DFT results

crystal  symmetry  system  functional  remark  result
Rb$_{2}$LiAsF$_{6}$  Fm$\bar{3}$m  -  AM05  -  atomic volume 15.0 Å^3/atom
Zr3In2S6  C2/m  -  r²SCAN  -  length of lattice vector a 6.291 angstrom; unit-cell edge length b 10.89 angstrom; c-axis length 7.939 angstrom; density 4.402 g cm⁻³; average distance from each atom to its closest neighbor 2.680 angstrom; angle between the a and c axes of the conventional cell 105.3 degrees
In$_{4}$PAsBiSb  Pm  -  HSE  doubtful: it includes the strain energy of another functional's geometry  E$_{form}$ -0.19 eV per atom
titanium molybdenum rhenium sulfide TiMoReS$_{6}$  P3m1  at 4 GPa  r²SCAN  -  magnetization M 0.08 μB per atom
cesium rubidium tin oxide CsRbSn$_{2}$O$_{3}$  R$\bar{3}$m  +3.6% [1$\bar{1}$00]/[0001] shear strain  r2SCANh  -  theoretical minimum direct band gap 1.903 eV
tantalum telluride Ta$_{8}$Te$_{3}$  R$\bar{3}$m  -  optPBE-vdW  -  E$_{form}$ 0.36 eV per atom
NaInPH  P6$_{3}$mc  -  r2SCAN-L  doubtful: it includes the strain energy of another functional's geometry  E$_{form}$ -0.35 eV per atom
Fe-Al compound Fe$_{5}$Al$_{3}$  Cmmm  uniaxially strained by +1.5% along [001]  PET-OMat-S (machine-learned potential)  -  atomic volume 11.7 Å^3/atom
Sc3Ta2N5O2  I4/mmm  -  r²SCAN  -  atomic volume 12.5 Å^3/atom
La6IrO12  R-3  -  HSE  doubtful: the run may have ended in a false, metastable or unconverged electronic or spin state  magnetization M 0.05 μB per atom
Cs2TlCrF6  Fm-3m  -  MS-B86bl  -  highest spin moment of any atom 2.871 μB
Fe-Pt-Pd compound FePt$_{2}$Pd$_{6}$  C2/m  -  GGA-PBEsol  -  atomic volume 14.4 Å^3/atom
Al$_{3}$Sb$_{2}$As  Cmcm  uniaxially strained by -2.4% along [001]  r²SCAN  -  atomic volume 21.4 Å^3/atom
Pd-Co compound Pd$_{7}$Co  I4/mmm  -  HSE  not the ground state  average DOS within approximately ±0.4 eV of the Fermi level 0.559 states/eV per atom; near-E$_{F}$ spin polarization -45.64 %; highest spin moment of any atom 2.715 μB
CdSn3Zn2O6  Cmm2  -  vdW-DF-cx  doubtful: it includes the strain energy of another functional's geometry  E$_{form}$ -1.14 eV per atom
Cs-Sr-Bi compound CsSrBi  P4/nmm  at 2 GPa  HLE16  -  electron effective mass m* 0.26 mₑ
HgCdSeTe  P-4m2  -  r²SCAN  -  E$_{form}$ -0.42 eV per atom
vanadium chromium manganese germanide VCrMnGe  F$\bar{4}$3m  -  GGA-PBEsol  doubtful  atomic volume 12.0 Å^3/atom
Na3Ag3As2  R-3m  +1.2% uniaxial strain along [1-100]  HSE  -  c-axis length 20.40 angstrom; density 4.710 g cm⁻³; average distance from each atom to its closest neighbor 2.776 angstrom; shortest Na–neighbor distance in the first coordination shell 2.930 angstrom; longest Na bond length in the first coordination shell 3.822 angstrom; mean strain normal to the load axis -0.403 %
Lu$_{3}$O$_{4}$I  P4/mmm  -  PET-MAD-S 1.6 (machine-learned potential)  without LO-TO splitting  top zone-centre optical mode 558 cm^-1
CaN₂Sn  P4/nmm  -  DFT-LDA  -  E$_{form}$ -0.56 eV per atom
Mn-Pt-Ni compound Mn$_{3}$PtNi$_{2}$  Pmma  -  rSCAN  doubtful: it includes the strain energy of another functional's geometry  E$_{form}$ -0.39 eV per atom
Ca$_{3}$In$_{3}$Si$_{2}$TaO$_{14}$  P321  -  GGA-PBEsol  doubtful  hole effective mass (harmonic mean over directions) 3.884 mₑ
scandium niobium nitride ScNbN$_{2}$  P$\bar{3}$m1  -  DFT-LDA  doubtful: it includes the strain energy of another functional's geometry  E − E(P63/mmc ordering) 187.3 meV per atom
Al$_{2}$CS  I$\bar{4}$2d  -  r²SCAN  -  C$_{33}$ 183.6 GPa; C$_{44}$ 104.9 GPa; Poisson's ratio (Voigt–Reuss–Hill average) 0.244; isotropic aggregate V$_{P}$ 9.098 km/s; transverse wave speed c$_{T}$ in a polycrystalline solid 5.296 km/s; elastic-constant Debye temperature T$_{D}$ 706.6 K
potassium lutetium oxide KLuO$_{2}$  P6$_{3}$/mmc  -  HSE  -  theoretical band gap 5.32 eV
beryllium copper scandium telluride Be$_{2}$CuScTe$_{4}$  I$\bar{4}$2m  same cell size and shape as Be$_{2}$CuGaTe$_{4}$  GGA-PBEsol  -  compression modulus 69 GPa
Ag4La3SbO4S4  I4mm  -  r²SCAN  -  electron effective mass m* 0.76 mₑ
Sc4As2PSe  P4/mmm  -  MS-PBEl  -  E$_{form}$ -1.55 eV per atom
calcium gallium oxide Ca$_{3}$Ga$_{2}$O$_{6}$  I4/mmm  uniaxially strained by +2% along [100], zero transverse strain  GGA-PBEsol  -  absorption edge at α = 10 μm⁻¹ 4.197 eV; reflectivity at 589 nm 13.92 %; real part of the complex refractive index at 589 nm 2.190; k (589 nm) 0.001; real part of the complex refractive index at 193 nm 2.594; k (193 nm) 0.916
PtGe (platinum monogermanide)  P6$_{3}$/mmc  -  PET-OMat-S (machine-learned potential)  -  compression modulus 127 GPa
B2 NiTi  -  at 4 GPa  GGA-PBEsol  doubtful: two programs disagree under PBEsol  real part of the complex refractive index at 589 nm 2.780